Computed values

hexagonal close-packed osmium(10-10), t_film = 11.8 Å
functional: r²SCAN
near-Fermi-level density of states (DOS, window half-width ≈ 0.2 eV): 0.825 states/eV per atom

ordered Hf0.6Zr0.4N [#71], C dopant on a N site (C(N)) (site 3 of 3), dopant: C, 20%
functional: GGA-PBEsol
near-Fermi-level density of states (DOS, window half-width ≈ 0.4 eV): 0.285 states/eV per atom